First-principles data

Q: What does DFT-r2SCAN give for v(B)^{0} in LaRh3B2 in P6/mmm (supercell of 36 atoms)?
A: The density of states within about 0.4 eV of the Fermi energy is 0.430 states/eV per atom.